We ran HSE06 hybrid DFT on rhombohedral MgCaS2 (R-3m, No. 166) and found that its calculated direct gap Eg,dir is 4.683 eV. We ran DFT (PBEsol) on monoclinic Cu2Al (C2/m, No. 12) and found that its DOS near EF (about ±0.2 eV) is 0.253 states/eV per atom. We ran DFT (PBEsol) on Be4ZnCd3Se8 (P1) and found that its orientationally averaged electronic relative permittivity εr,∞ is 6.857 and its static refractive index n(0) averaged over directions is 2.619. We ran r2SCAN-L on VFe3 (Pm-3m) (+1% uniaxial strain along [111]) (remark: doubtful) and found that its mean atomic volume is 11.8 Å³/atom. We ran HSE06 hybrid DFT on monoclinic Zn6S5Te (Cm, No. 8) and found that its calculated VBM–CBM gap is 1.87 eV. We ran r2SCAN+SOC on trigonal BaMgPd2Zn2 (P-3m1, No. 164) ((11-20) biaxial strain, ε∥ = +1%, ε⊥ = 0) and found that its DOS near EF (about ±0.2 eV) is 0.412 states/eV per atom, its strain energy per atom is 1.584 meV/atom and its average in-plane stress (σxx + σyy)/2 (tensile > 0) is 1.192 GPa. We ran HSE06 hybrid DFT on FrRb2Ag3As2 (R-3m) (remark: without LO-TO splitting) and found that its maximum zone-center phonon frequency (no LO-TO splitting) is 227 cm^-1. We ran HSE06 hybrid DFT on hexagonal Ga2AlAs3 (P63mc, No. 186) and found that its mean atomic volume is 22.9 Å³/atom. We ran r2SCAN meta-GGA on tetragonal Zn2Al (I4/mmm, No. 139) and found that its mean atomic volume is 15.7 Å³/atom. We ran DFT (PBEsol) on orthorhombic NiPSe (Pmn21, No. 31) and found that its softest optical mode frequency at q = 0 (negative if unstable) is 120.2 cm^-1. We ran vdW-DF3-opt1 on orthorhombic ZrVNb2N4 (Pmm2, No. 25) (with the lattice vectors of ZrTaNb2N4) and found that its DOS near EF (about ±0.2 eV) is 0.482 states/eV per atom. When tetragonal Rh2Cu (I4/mmm, No. 139) is calculated with r2SCAN meta-GGA, the mean atomic volume is 13.1 Å³/atom. We ran DFT (PBEsol) on ZnHgTi2O6 (R3) and found that its static εr is 30.2. When tetragonal AcAgOSe (P4/nmm, No. 129) ((110) in-plane biaxial strain of +1.5%) is calculated with r2SCAN+D3(BJ), the strain energy per atom is 3.517 meV/atom and the average in-plane stress (σxx + σyy)/2 (tensile > 0) is 1.750 GPa. We ran AM05 on tetragonal ordered Cs0.5Rb0.5LiTe (P4mm, No. 99) and found that its static εr is 9.1. We ran LAK on cubic ScRhPtZn (F-43m, No. 216) and found that its DOS near EF (about ±0.2 eV) is 0.458 states/eV per atom and its average electron speed at the Fermi level is 3.957 10⁵ m/s.